First-principles data

At the SCAN+rVV10 level, Co2AgSi2 in P4/mbm, #127 (remark: doubtful: it includes the strain energy of another functional's geometry) shows an E_form of -0.27 eV atom⁻¹.
According to HSE12s, Lu4SnC2Sb in P-6m2, #187 has a mean atomic volume of 20.7 Å^3/atom.
According to PBEsol, ZrCo2Sb2 in I4/mmm, #139 has a magnetic moment of 0.21 μ_B/atom.
According to mBEEF, TiSi2-type RuAl2 (+0.75% [010] uniaxial strain) has an energy relative to the unstrained structure of 0.646 meV atom⁻¹ and a uniaxial stress σ (positive in tension) of 2.342 GPa.